Simulation summary

With PBEsol, we obtain for BaMgZnSe$_{3}$ (Cmcm) a formation energy of -1.3 eV/atom.

Calculations on Ta$_{5}$Pt (C2/m) with optB88-vdW yield a formation energy of -0.3 eV/atom.

With PBEsol, we obtain for V6Sn2O (Fm-3m) (remark: without LO-TO splitting) an ω$_{max}$(Γ) of 457 cm-1.

Calculations on LuTaN$_{2}$O (Pmc2$_{1}$) with r²SCAN yield a cell volume per atom of 12 Å³ per atom.

With HSE06, we obtain for La$_{2}$Ru$_{2}$SiGe (Imma) a bulk modulus K of 70 GPa.

Calculations on Cs3KH4O4 (P1) with r²SCAN+D3(BJ) (remark: doubtful) yield a directional harmonic mean hole mass ⟨1/m$_{h}$*⟩⁻¹ of 2.250 m₀.

Calculations on MgCd$_{2}$STe$_{2}$ (P3m1) with revTPSS yield a calculated band gap of 1.0 eV.

With r²SCAN+D4, we obtain for Ba$_{2}$HgIn (Fm$\bar{3}$m) a cell volume per atom of 37 Å³ per atom.